Computed values

B₈Ba₂₄IrO₂₄P₇ [P3̄m1] was studied in HSE06, where its computed electronic band gap equals 2.01 eV.

CaCdO₁₄Ta₃Tl₃ [C2/c] was studied in PBEsol, where its calculated density equals 8.80 g/cm^3 and its decomposition energy ΔE_d (compound minus competing phases) equals 28 meV/atom.